Calculated properties

Formula & Space group & Method & E above hull [meV per atom] & Cohesive energy [eV per atom] & ρ [g/cm3] \\
\hline
monoclinic C$_{4}$HN$_{7}$O$_{3}$ & P2$_{1}$/c, no. 14 & r²SCAN+rVV10 & 774 & 4.73 & 1.80 \\